HSE06 (partly with r²SCAN force constants) + T-matrix and Boltzmann transport predicts that lithium at an interstitial site (Liᵢ) in bromellite (beryllia) (charge state +1, free-carrier scattering neglected, defect concentration 1 × 10²⁰ cm⁻³, T = 300 K, RTA) (remark: the same calculation in r2SCAN missed its lab check on dopants that give free carriers; the defect's scattering is probably a little low) has a cut-off frequency below which phonon modes account for 50% of the lattice heat conduction of 8.2 THz and a phonon mean free path at 50% cumulative thermal conductivity of 84 nm.
r²SCAN + T-matrix and Boltzmann transport gives V_C in 3C-silicon carbide [F-43m, #216] (charge state +2, free-carrier scattering neglected, defect concentration 1 × 10²⁰ cm⁻³, T = 300 K, RTA) (remark: this method missed its lab check on dopants that give free carriers; the defect's scattering is probably a little low; may not be converged in the phonon mesh; a lower structure may have been missed; this charge state may not be the stable one) a cut-off frequency below which phonon modes account for 50% of the lattice heat conduction of 2.1 THz and a phonon mean free path at 50% cumulative thermal conductivity of 2600 nm.